DFT results

cubic Ag3ZnIn8 (111) surface (Pm-3m), 7.5 Å film by DFT (r2SCAN) -> surface energy 0.58 J m⁻²
rhombohedral BeZn3Se4 (11-20) surface (R3m), 9.7 Å film by hybrid DFT (HSE06) -> EA 3.25 eV
cubic ScNi4Au (F-43m), neutral Au_{Ni}, 24-atom cell by OFR2 -> D(E) averaged from about 0.4 eV below to about 0.4 eV above EF 0.962 states/eV per atom
tetragonal La2Rh4ZnGe3 (P-4m2), neutral V_{La}, 30-atom cell, from the pure elements by PET-OMAD-S (machine-learned potential) -> formation energy E_f 3.80 eV
TiMn2Ga3, (100)-oriented film, about 8 Å thick ({110} on the underlying tetragonal axes), with Sn for the outermost Ga by DFT (PBEsol) -> mean NN distance 2.635 Å, thickness t measured between outermost atomic centres 6.620 Å, distance from a substituent to the closest unsubstituted atom of the slab 2.663 Å
Ru5Rh, (100)-oriented film, about 12 Å thick ({10-11} on the underlying hexagonal axes), with Ni for the outermost Ru by DFT (r2SCAN) -> WF 4.95 eV
Ni4Zn (R-3m), (10-11) surface, 4.3 Å film by DFT (r2SCAN) -> D(E) averaged from about 0.2 eV below to about 0.2 eV above EF 0.999 states/eV per atom, spin polarisation near the Fermi level -64.28 %, maximum site-projected spin moment 0.934 μ_B
trigonal RaCa2As2 (P-3m1) by HISS+SOC (remark: doubtful) -> hole effective mass (harmonic mean over directions) 0.583 m0
monoclinic CuClI (C2/m), free-standing 2D crystal, 2 layers by rev-vdW-DF2 -> cleaving energy 0.31 J m⁻²
orthorhombic In4GaP4Sb (010) surface (Imm2), 4.2 Å film by DFT (PBEsol) -> surface energy 0.51 J m⁻²
MnRhSb (F-43m) by WC -> magnetization M 1.12 μB per atom [measured: saturation moment per atom = 1.21 μB (C1_b half-Heusler)]
Ti3Ir2NiInAl2 (Amm2), neutral Ti vacancy (site 2 of 2), 27-atom cell by r2SCAN+rVV10 -> D(E) averaged from about 0.4 eV below to about 0.4 eV above EF 0.541 states/eV per atom
monoclinic Ag4C4N4TeS3 (Pm) by DFT (r2SCAN) -> density 3.645 g/cm³, mean NN distance 1.569 Å, a 7.122 Å, b-axis lattice constant 4.325 Å, unit cell dimension c 11.23 Å, ∠(a, c) of the conventional cell 90.58 degrees
cubic TiPdCuIn (110) surface (F-43m), 11.1 Å film by hybrid DFT (HSE06) -> WF 4.29 eV
Hf2Au3, (110)-oriented film, about 7 Å thick, with Cu for the outermost Au by DFT (PBEsol) -> D(E) averaged from about 0.2 eV below to about 0.2 eV above EF 0.932 states/eV per atom, spin polarisation near the Fermi level 7.92 %, maximum site-projected spin moment 0.153 μ_B
trigonal CuZnTe2 (11-20) surface (P3m1), 8.3 Å film by PBEsol+D3(BJ) -> D(E) averaged from about 0.2 eV below to about 0.2 eV above EF 0.508 states/eV per atom